Calculated properties

According to r2SCAN ΔSCF on r2SCAN+rVV10 geometries, a surface Hf atom (bonded to 5 O and F, and to N of the adsorbate; 3.3 Å below the adsorbate-free surface's top heavy atom) beside intact adsorbed HfCp(NMe2)3 on amorphous HfO₂ with 6.7 F atoms/nm² (0.84 nm⁻² coverage) (remark: its lab check passed, but had no case like this; one small patch, and a learned potential made the glass; the surface is metastable, as it has a lower form; less sure for a transition metal in a compound) has a Hf 4f7/2 binding energy shift relative to the substrate peak of 0.36 eV, an initial-state part of BE(Hf 4f7/2) − BE(substrate Hf 4f7/2) of 0.41 eV and a final-state (screening) contribution to the Hf 4f7/2 binding energy shift from the substrate line of -0.05 eV.